TiTaAl$_4$ (Amm2, no. 38) was studied in DFT (PBEsol), where its lattice parameter along the a axis equals 3.969 Å, its lattice parameter b equals 3.897 Å and its c-axis length equals 12.16 Å.